Computed values

With r2SCAN+rVV10, we obtain for Cs6InSb3 [P21/m] an enthalpy of formation of -0.64 eV atom⁻¹.